Within r2SCAN on HSE06 geometries, a complex of a substitutional tin atom and a substitutional magnesium atom (SnC–MgC) in cubic diamond (carbon) (charge +2, spin 1, about C3v symmetry, nucleus: Sn with 6 C at 2.01 to 2.29 Å and 1 Mg at 2.25 Å, part of the defect, 2.01 Å from the atom with the most spin) (remark: probably depends on the cell's size) is found to have a net spin on the atom (in its Voronoi cell) of 0.014 electrons.
A complex of a gallium monovacancy and a scandium substitutional on gallium (VGa–ScGa) in gallium mononitride (charge 0, spin 3/2, about Cs symmetry, nucleus: Ga with 4 N at 1.92 to 1.94 Å, 3.9 Å from the atom with the most spin, mean of 2 alike) was studied in r2SCAN on HSE06 geometries, where its quadrupole coupling eQVzz/h of ⁶⁹Ga equals 11.2 MHz and its net spin on the atom (in its Voronoi cell) equals -0.006 electrons.
Within r2SCAN+rVV10, the reaction O-SnCl3* + H2O → O-SnCl2(OH)* + HCl (co-reactant's ligand exchange; following O-H* + SnCl4 → O-SnCl3* + HCl; the grafted Sn is bonded to one O and one OH of the surface) on hydroxylated wurtzite ZnO(0001), with 5.6 bridging OH per nm² (1.08 nm² cell) (remark: the polar slab has an unscreened field) is found to have a length of the new Sn-O bond in the product of 1.95 Å.
Within r2SCAN on r2SCAN+rVV10 geometries, a Zr atom (bonded to 4 N, and to 2 O of the surface) of intact adsorbed Zr(NMe2)4 on clean m-HfO2(-111) (0.76 nm⁻² coverage) is found to have a Bader charge of Zr (ground state) of 2.48 e, a Bader charge of Zr (with the core hole, counting its charge) of 2.42 e and an adsorbate's gain of Bader electrons with the core hole (which overstates the charge transfer) of 0.28.
Within RPBE//rev-vdW-DF2, the reaction Si2H6* → SiH3SiH2* + H* on Si-terminated tetragonal MoSi2(112) precovered with 3.6 (Cp) per nm² (periodic surface cell of 1.65 square nanometres) (remark: the layer rearranges into a higher form than its reference, and a lower one may exist; the search may have missed a lower arrangement of the layer) is found to have a reverse activation barrier from the separately adsorbed products of 0.76 eV and an energy of the transition state relative to the gas-phase reactant of 1.83 eV.
The etch step Cl2(g) → Cl (held as an anion, near the surface but with no covalent bond to it) + Cl (on the site's neighbour Ge and the site's own Si), with the surface's Ge-Si (the named bond) parted (the first reaction of Cl2 near the Si-Ge dimer bond of (*Ge)2(*GeCl)SiCl) on Cl-terminated Si0.5Ge0.5(100)-(2×1) with one Cl per dimer atom (near the site: one Ge that starts bonded to Cl at 2.16, Si at 2.40, Si at 2.41 and Si at 2.46 Å, 1.22 nm² cell) was studied in rev-vdW-DF2//r2SCAN+rVV10 (remark: not checked against measurements; one random arrangement of the alloy), where its adsorption energy before reaction (negative if bound) equals -0.21 eV and its reaction energy (from the separated reactants to the product) equals -0.28 eV.
Argon interstitial migration in trimolybdenum silicide (Pm-3n, #223) was studied in RPBE on rescaled r2SCAN geometries (remark: not checked against measurements; the small cell strains the interstitial, raising its energy), where its migration barrier for diffusion in three dimensions (without zero-point energy) equals 0.41 eV and its migration barrier for diffusion in three dimensions (with zero-point energy from r2SCAN) equals 0.40 eV.
A complex of a scandium monovacancy and an interstitial hydrogen atom (V(Sc)–H(i)) in scandium trialuminide (Pm-3m, #221) (in a hole beside the vacant site) was studied in RPBE + defect scattering theory (remark: not checked against measurements), where its residual resistivity in the dilute limit equals 12.5 μΩ cm per at.%.
the elementary step SiCl3OCH(CH3)2* → CH3CH(CH3)O* + SiCl3* on Ti5Si3(0001) with mixed Si/Ti termination was studied in harmonic transition-state theory on optB88-vdW//rev-vdW-DF2 (remark: the same calculation in rev-vdW-DF2 missed its lab check on barriers; the program warned about an electronic state; only an estimate, as no saddle converged), where its log10 of the forward rate constant in s⁻¹ (200 °C) equals 3.2, its log10 of the forward rate constant in s⁻¹ (300 °C) equals 4.9, its log10 of the forward rate constant in s⁻¹ (400 °C) equals 6.1, its log10 of the backward rate constant in s⁻¹ (300 °C, per site at unit coverages) equals -11.6 and its log10 of the reaction probability per collision from the gas (300 °C) equals 0.0.
Within LAK on r2SCAN geometries, a Zn atom (neighbours O at 1.89, 1.92, 1.98 and 2.06 Å; nearest metal Zn at 3.00 Å; 2.43 Å from the defect) at interstitial H (charge +1; as a hydroxyl; nearest metals Ga at 2.3 Å, Zn at 2.4 Å, Ga at 2.4 Å, Ga at 2.6 Å and Zn at 2.7 Å) in a-GaZnO (Ga:Zn = 1:2) (remark: such values missed their lab check; a learned potential made the glass) is found to have a quadrupole coupling C_Q of ⁶⁷Zn of 21.6 MHz and a field-gradient asymmetry η of 0.78.
A Si dangling bond (backed by two Si and one Ge, a centre of the Pb family) with N in place of the Si near the interface of SiO2/Si0.5Ge0.5(001) interface with the Si0.5Ge0.5 strained to Si (0.9 Å from interface 1 on the Si0.5Ge0.5 side) was studied in TASK (remark: one site in one model; one charge is only metastable; the same calculation in HSE06 missed its lab check), where its transition level above valence band of Si0.5Ge0.5 (0/-1) equals 1.09 eV, its transition level above valence band of Si0.5Ge0.5 (0/-2) equals 1.00 eV and its transition level above valence band of Si0.5Ge0.5 (-1/-2) equals 0.91 eV.
zirconium disilicide (Cmcm, #63) (C49 structure, axes c < a < b, in tension along [100], other stresses relaxed) was studied in DFT (r2SCAN), where its stiffness of the softest long-wavelength acoustic wave (at 7.5% tensile strain) equals 64.2 GPa.